When the (110) surface of TaRuFeAl [F-43m] (8.5 Å film) is calculated with DFT-r2SCAN, the surface energy is 2.8 J/m2.

We ran r2SCAN+D3(BJ) on the (10-10) surface of ScNb2B6 [P6/mmm] (4.6 Å film) and found that its surface energy is 4.2 J/m2.

When the (1 0 0) surface of CaMnAsH [P4/nmm, no. 129] (thickness t = 7.6 Å) is calculated with mBEEF (remark: doubtful: it includes the strain energy of another functional's geometry), the surface energy is 0.9 J/m2.

We ran DFT-HSE06 on the (0 0 1) surface of SrPtGe [P213, no. 198] (thickness t = 6.6 Å) (remark: doubtful: it includes the strain energy of another functional's geometry) and found that its surface energy is 1.0 J/m2.

When the (0 0 1) surface of TlNiO3 [Pnma, no. 62] (thickness t = 5.2 Å) is calculated with PET-OMat-S (machine-learned potential), the surface energy is 0.8 J/m2.

When the (1 0 1) surface of Zr3Ir [I-42m, no. 121] (thickness t = 12.5 Å) is calculated with DFT-PBEsol, the surface energy is 1.9 J/m2.

We ran DFT (LDA) on the (0 0 1) surface of MnNi2 [I41/amd, no. 141] (thickness t = 5.4 Å) (remark: doubtful: it includes the strain energy of another functional's geometry) and found that its surface energy is 2.7 J/m2.

We ran PBEsol+SOC on the (11-20) surface of TaFeB4 [P6/mmm, no. 191] (thickness t = 6.2 Å) (remark: doubtful: it includes the strain energy of another functional's geometry) and found that its surface energy is 3.0 J/m2.